DFT results

1. a-SiO₂ with 4.1 OH/nm², etch step (*O)3Si(OH) + HF(g) + HF(g) → (*O)3SiF + HF(g) + H2O(g) (HF replacing OH, with a second HF as the proton's relay), initial first coordination shell of one Si: four O neighbors at 1.60, 1.63, 1.64, 1.64 Å, in-plane cell area 1.45 nm²: ωB97M-V//r²SCAN+rVV10 (remark: not checked against measurements; one patch of a glass that a learned potential made; one site of one small amorphous model; the surface is metastable, as it has a lower form) total co-adsorption energy of the two molecules in the initial state, negative for binding -1.15 eV, ΔE_rxn (separated reactants → separated products) -0.27 eV, reaction energy with products still adsorbed, relative to the separated reactants -1.47 eV, combined desorption energy of the two gas-phase products 1.20 eV